YIn3O6 (space group #6) was studied in r2SCAN (remark: doubtful: the cell and its end members may not have kept one structure), where its mixing enthalpy with respect to P21/m Y2O3 and P21/m In2O3 equals 0.168 meV/atom.